Computed values

When tetragonal LiSc<sub>3</sub>Te<sub>4</sub> (space group I4/mmm) is calculated with r2SCAN meta-GGA, the G is 35 GPa and the Young's modulus (Y) is 88 GPa.
When 6H-PuAl<sub>3</sub> is calculated with r2SCAN meta-GGA, the maximum local magnetic moment is 4.94 Bohr magnetons, the μ<sub>0M</sub> is 0.00 T, the magnitude of the spin polarisation of the Fermi-level density of states is 0.00 % and the energy gain of the FM state over the most stable alternative spin configuration is -149 meV per magnetic atom.
We ran HSE06+D3 on Ga36TeSe35 (space group P3m1) and found that its computed band gap in the presence of spin-orbit coupling is 1.69 eV, its mass per unit volume is 5.23 g/cc and its energy relative to competing phases is 2 meV/atom.
We ran r2SCAN+rVV10 on YTiP (space group P4/nmm) and found that its maximum local magnetic moment is 0.18 Bohr magnetons, its μ<sub>0M</sub> is 0.11 T, its magnitude of the spin polarisation of the Fermi-level density of states is 5 % and its energy gain of the FM state over the most stable alternative spin configuration is 7 meV per magnetic atom.